With optB88-vdW//rev-vdW-DF2, we obtain for Ir(hfac)(CO)2 adsorbed on Ir(211) (hfac: hexafluoroacetylacetonate) (remark: the same calculation in rev-vdW-DF2 missed its lab check; some starts fell apart, so it may be short-lived) a chemisorption or physisorption energy (negative if bound) of -4.12 eV and a formation energy relative to Ir(s), CH4(g), H2O(g), HF(g) and H2(g) of 9.48 eV. Calculations on PhEt adsorbed on Mo(110) (PhEt: ethylbenzene) with RPBE//rev-vdW-DF2 (remark: the same calculation in rev-vdW-DF2 missed its lab check) yield a chemisorption or physisorption energy (negative if bound) of -0.80 eV and a ΔE_form (ref. CH4(g) and H2(g)) of 7.68 eV. With r²SCAN+rVV10//rev-vdW-DF2, we obtain for H2 adsorbate on the silicon-terminated (112) face of tetragonal-phase MoSi2 (remark: the same calculation in rev-vdW-DF2 missed its lab check) a chemisorption or physisorption energy (negative if bound) of -0.06 eV. With rev-vdW-DF2//r²SCAN+rVV10, we obtain for dimethylaluminum chloride, Me2AlCl, on Si(111) with a single F atop each top-layer Si (undissociated, 0.87 molecules/nm²) (remark: not checked against measurements; an idealized termination; counts from the monomer, though the vapour can be largely dimers; at best metastable, as a reacted form is lower in r2SCAN+rVV10) an E_slab+ads − E_slab − E_ads,free of -0.39 eV. Calculations on CH3CH(CH3)NCH2/NiSi(111) with mixed Ni/Si termination with optB88-vdW//rev-vdW-DF2 (remark: the same calculation in rev-vdW-DF2 missed its lab check) yield a chemisorption or physisorption energy (negative if bound) of -2.51 eV and a formation energy relative to CH4(g), NH3(g) and H2(g) of 1.61 eV. Calculations on HfCl4 on the bare TaC(100) surface (undissociated, 0.78 molecules/nm²) with vdW-DF2 (remark: the same calculation in r2SCAN+rVV10 missed its lab check) yield an E_slab+ads − E_slab − E_ads,free of -2.71 eV. Calculations on EtSH adsorbed on a free sheet of graphene (undissociated, 0.77 molecules/nm²) with r²SCAN+rVV10 (remark: not checked against measurements) yield an E_slab+ads − E_slab − E_ads,free of -0.32 eV. Calculations on PH3 bound to hydroxylated monoclinic HfO2(001), areal density of bridging OH 7.6/nm² (undissociated, 0.95 molecules/nm²) with rev-vdW-DF2//r²SCAN+rVV10 (remark: not checked against measurements) yield an E_slab+ads − E_slab − E_ads,free of -0.46 eV. Calculations on BCl3 adsorbed on Rh(111) with r²SCAN+rVV10//rev-vdW-DF2 (remark: the same calculation in rev-vdW-DF2 missed its lab check; the slab's lower magnetic state isn't used) yield a chemisorption or physisorption energy (negative if bound) of -1.76 eV and a formation energy relative to HCl(g), BH3(g) and H2(g) of -4.18 eV. Calculations on AlClI2 adsorbed on Al/Rh-terminated RhAl(110) with rev-vdW-DF2 (remark: this method missed its lab check; a pose with a barely broken bond is lower; some starts fell apart, so it may be short-lived) yield a chemisorption or physisorption energy (negative if bound) of -2.57 eV and a ΔE_form (ref. Al(s), HCl(g), HI(g), H2(g)) of -5.37 eV. Calculations on SiH3(NiPr2) on the bare (101) surface of anatase TiO2 (undissociated, 0.86 molecules/nm²) with HSE06-D3//r²SCAN+rVV10 (remark: not checked against measurements) yield an E_slab+ads − E_slab − E_ads,free of -1.06 eV. Calculations on iPrOH adsorbed on Si0.5Ge0.5(100)-(2×1), with one Cl on each dimer atom (coverage 0.82 per nm², intact) with r²SCAN+rVV10 (remark: not checked against measurements; one random arrangement of the alloy) yield an E_slab+ads − E_slab − E_ads,free of -0.32 eV.